Calculated properties

## fluorinated monoclinic ZrO2(-111) surface at a F coverage of 18.0 nm⁻², reaction Zr* + 4 F* + 3 CH4(g) → Zr vacancy + ZrF(CH3)3(g) + 3 HF(g) at a top Zr atom (originally bonded to 6 F; already out on the surface, 6.4 Å from its lattice site), in a rebuilt form of the surface, 1.33 nm² cell
rev-vdW-DF2//r2SCAN+rVV10 results
remark: r2SCAN+rVV10 missed its lab check on which materials etch; the last uptake includes an O atom's return to its site; the surface has many rebuilt forms, and lower ones may exist; the surface is metastable, as it has a lower form
overall reaction energy per removed atom: 9.30 eV

## α-AlF3(01-12) at its sixfold-coordinated site, reaction Al* + 3 F* + CH3SH(g) → Al vacancy + AlF2(SCH3)(g) + HF(g) at a top Al atom (originally bonded to 6 F), 1.92 nm² cell
rev-vdW-DF2//r2SCAN+rVV10 results
remark: r2SCAN+rVV10 missed its lab check on which materials etch
overall reaction energy per removed atom: 5.51 eV

## ZrF4 (amorphous), reaction Zr* + 4 F* + SiBr4(g) → Zr vacancy + ZrF3Br(g) + SiFBr3(g) at a top Zr atom (originally bonded to 6 F), 1.39 nm² cell
RPBE//r2SCAN+rVV10 results
remark: r2SCAN+rVV10 missed its lab check on which materials etch; one site of one small amorphous model
overall reaction energy per removed atom: 1.11 eV

## GaF3 (amorphous), reaction Ga* + 3 F* + C2H6(g) → Ga vacancy + GaF2(C2H5)(g) + HF(g) at a top Ga atom (originally bonded to 5 F), 1.39 nm² cell
r2SCAN+rVV10 results
remark: this method missed its lab check on which materials etch; one site of one small amorphous model
overall reaction energy per removed atom: 3.69 eV

## CaF2 (bulk) [Fm-3m], etch reaction CaF2(s) + 2 HCOOH(g) → Ca(HCOO)2(g) + 2 HF(g)
ωB97M-V//r2SCAN+rVV10 results
remark: only r2SCAN+rVV10 has a lab check's verdict
overall reaction energy per removed atom: 3.70 eV

## fluorinated (110) face of rutile-phase SnO2 carrying 9.3 fluorine atoms per square nanometer, reaction Sn* + 4 F* + 3 Al(CH3)3(g) → Sn vacancy + SnF(CH3)3(g) + 3 AlF(CH3)2(g) at a top Sn atom (originally bonded to 5 O and 1 F), 1.29 nm² cell
HSE06-D3(BJ)//r2SCAN+rVV10 results
remark: r2SCAN+rVV10 missed its lab check on which materials etch; sensitive to the slab's thickness
overall reaction energy per removed atom: 1.30 eV